{"compound": "Co2 Ni1 Pt3", "space_group": "P1", "method": "GGA-PBEsol", "a-axis lattice constant [Å]": 2.671, "cell parameter along the b axis [Å]": 4.597, "unit-cell parameter c [Å]": 6.897, "mass density [g/cc]": 16.15, "mean nearest-neighbor separation [Å]": 2.515, "average bond length from Pt to its 12 closest atoms [Å]": 2.670}
{"compound": "RbAlC2O6", "space_group": "R-3", "method": "r²SCAN0", "calculated widest DOS gap near the Fermi level EF [eV]": 7.990, "calculated electronic gap between occupied and empty levels [eV]": 7.990}
{"compound": "vanadium monosulfide", "space_group": "P-6m2", "system": "neutral interstitial hydrogen, 36-atom cell, S-rich", "method": "PET-OMat-S (machine-learned potential)", "energy of formation [eV]": 0.53}
{"compound": "Pt2Ag5", "space_group": "C2/m", "system": "(100) surface, 8.9 Å film", "method": "r²SCAN", "mean nearest-neighbor separation [Å]": 2.749, "height difference between the highest and lowest nuclei in the film [Å]": 7.920, "shortest interatomic distance [Å]": 2.686}
{"compound": "Cu1 K6 O8 Si2", "space_group": "P-1", "system": "sulfur replacing oxygen (site 3 of 4), 4.17% S", "method": "r²SCAN+D3(BJ)-ATM", "net magnetic moment of the simulation cell (spin only) [μ_B]": 3, "maximum spin magnetic moment on a single atom [μ_B]": 0.608}
{"compound": "Se1 Sr1 Te1", "space_group": "Cc", "method": "r²SCAN", "energy relative to the composition-weighted average of SrSe2 and SrTe2 in their C2/c forms [meV per atom]": 20.24}
{"compound": "O6 Pb1 Sn1 Sr2", "space_group": "P2_1/c", "method": "N12", "calculated electronic gap between occupied and empty levels [eV]": 1.223}
{"compound": "Br6 Na1 Rb1 Te1", "space_group": "P312", "system": "neutral native rubidium interstitial, 27-atom cell, from the pure elements", "method": "MACE-MPA-0 (machine-learned potential)", "energy of formation [eV]": -2.81}
{"compound": "L21 TiFe2Al", "system": "(110) facet, 8.1 Å film", "method": "GGA-PBEsol", "mean nearest-neighbor separation [Å]": 2.439, "height difference between the highest and lowest nuclei in the film [Å]": 6.375, "shortest interatomic distance [Å]": 2.414}
{"compound": "ZrSn4S6Se4", "space_group": "P3m1", "system": "P substituting for S (site 4 of 6), 1 in 18", "method": "DFT-LDA", "remark": "doubtful: it includes the strain energy of another functional's geometry", "substitution energy [eV]": 2.10}
{"compound": "Y2Pd4ZnSi3", "space_group": "P-4m2", "system": "Ag substituting for Zn, 1 in 4", "method": "DFT-LDA", "remark": "doubtful: it includes the strain energy of another functional's geometry", "substitution energy [eV]": 1.06}
{"compound": "Al3 Pt1 Y4", "space_group": "Pmm2", "system": "neutral vacancy on the platinum sublattice, 32-atom cell, from the pure elements", "method": "OFR2", "remark": "doubtful: it includes the strain energy of another functional's geometry", "energy of formation [eV]": 3.34}
{"compound": "Al6 Cu1 Ta1", "space_group": "P4/mmm", "system": "neutral aluminum-on-tantalum antisite defect, 32-atom cell", "method": "r²SCAN-L", "density of states within about 0.4 eV of the Fermi energy [states/eV per atom]": 0.447}
{"compound": "Ta2Te3", "space_group": "P21/m", "system": "sheet, 2 layers", "method": "rVV10", "cleavage energy [J/m^2]": 0.48}
{"compound": "Ga2 La1 Pd1 Si1", "space_group": "C2", "system": "indium replacing silicon, 1 in 5", "method": "r²SCAN", "density of states within about 0.4 eV of the Fermi energy [states/eV per atom]": 0.299}
{"compound": "Al3 As5 Ga2", "space_group": "Cm", "method": "PET-OMAD-S (machine-learned potential)", "G_VRH [GPa]": 36.49, "modulus of elasticity (Hill average) [GPa]": 92.38, "polycrystalline Poisson's ratio ν (Hill average)": 0.266, "Vickers hardness HV from an empirical formula [GPa]": 5.510, "isotropic aggregate VP [km/s]": 5.143, "aggregate shear-wave velocity VS [km/s]": 2.905}
{"compound": "Co3Ni2Al5", "system": "(101) film, about 11 Å thick ({510} on the underlying cubic axes)", "method": "GGA-PBEsol", "a-axis lattice constant [Å]": 2.819, "cell parameter along the b axis [Å]": 14.68, "mean nearest-neighbor separation [Å]": 2.414, "separation of the outermost nuclei along the surface normal [Å]": 10.38}
{"compound": "CdAs2", "space_group": "I4122", "system": "Bi substituting for As, 1 in 16", "method": "DFT-LDA", "remark": "doubtful: it includes the strain energy of another functional's geometry", "substitution energy [eV]": 0.43}
{"compound": "Cu1 Nb1 Ru2", "space_group": "P4/mmm", "system": "neutral ruthenium-on-copper antisite defect, 32-atom cell, from the pure elements", "method": "PET-OMat-S (machine-learned potential)", "energy of formation [eV]": -0.20}
{"compound": "Ca1 In5 Pt1", "space_group": "P4/mmm", "system": "iron replacing platinum, 1 in 4", "method": "r²SCAN+rVV10", "substitution energy [eV]": 2.17}
{"compound": "NbW", "space_group": "Fd-3m", "method": "r²SCAN", "density of states within about 0.2 eV of the Fermi energy [states/eV per atom]": 0.650, "mean Fermi velocity ⟨vF⟩ [10⁵ m/s]": 7.293}
{"compound": "Au1 C2 Hf4 S1", "space_group": "P-6m2", "method": "GGA-PBEsol", "density of states within about 0.4 eV of the Fermi energy [states/eV per atom]": 0.420}
{"compound": "UCuSb2", "space_group": "P4/nmm", "system": "(101) surface, 11.7 Å film", "method": "GGA-PBEsol", "E_vac − EF [eV]": 4.39}
{"compound": "Ca1 Cu2 Ge2 Sc1", "space_group": "P-3m1", "system": "(11-20) facet, 4.2 Å film", "method": "GGA-PBEsol", "E_vac − EF [eV]": 3.82}
{"compound": "Ba3 Ge2 Te6", "space_group": "I4/mmm", "system": "neutral interstitial nitrogen, 33-atom cell, from the pure elements", "method": "GGA-PBEsol", "energy of formation [eV]": 1.49}
{"compound": "Ge1 O8 Pt2 Sn1", "space_group": "Immm", "method": "GGA-PBEsol", "highest zone-center phonon frequency of the computed cell [cm⁻¹]": 783.9}
{"compound": "iron", "system": "(0001) film, about 8 Å thick, with Ag for the outermost Fe", "method": "HSE", "calculated Eg [eV]": 0.00}
{"compound": "Pt14 Rh1 W1", "space_group": "P4/mmm", "system": "neutral vacancy on the platinum sublattice (site 4 of 5), 32-atom cell, from the pure elements", "method": "HSE", "remark": "doubtful: it includes the strain energy of another functional's geometry", "energy of formation [eV]": 1.08}
{"compound": "S1 Se6 Zn7", "space_group": "Imm2", "system": "neutral vacancy on the zinc sublattice (site 3 of 4), 28-atom cell, from the pure elements", "method": "MACE-MPA-0 (machine-learned potential)", "energy of formation [eV]": 2.77}
{"compound": "antifluorite dimagnesium carbide", "system": "(110) facet, 11.5 Å film", "method": "PBEsol+D3(BJ)", "conduction band minimum below the vacuum level [eV]": 3.48}
{"compound": "silicon", "space_group": "P2_1/m", "system": "neutral vacancy (site 1 of 9), 36-atom cell", "method": "HSE", "remark": "doubtful: the cell, or its vacuum, may be too small for this result", "average nearest-neighbor outward relaxation at the defect site [Å]": 0.196, "greatest distance moved by any host atom [Å]": 0.956}
{"compound": "Ag1 Pd3 Te1", "space_group": "P2_1/m", "system": "(010) facet, 9.4 Å film", "method": "HSE", "remark": "doubtful: it includes the strain energy of another functional's geometry", "surface formation energy [J/m^2]": 0.72}